| Formula | Space group | Theory | Result |
|---|---|---|---|
| PKU-5 (Al4B6O15) | - | r2SCAN | net moment 0.00 μB per atom |
| Ac-Rh compound Ac5Rh2 | C2/c | r2SCAN | net moment 0.00 μB per atom |
| Cs-Mg-Mn-Bi compound CsMgMnBi2 | I-4m2 | r2SCAN | shear modulus 11 GPa; Young's modulus 28 GPa |
| ZrW | R-3m | r2SCAN | volume 19.3 Å³ per atom |